Within r²SCAN+rVV10//rev-vdW-DF2, CCCHCO_ads on iridium (100) (remark: the same calculation in rev-vdW-DF2 missed its lab check) is found to have a formation energy w.r.t. CH4(g) + H2O(g) + H2(g) of 5.05 eV.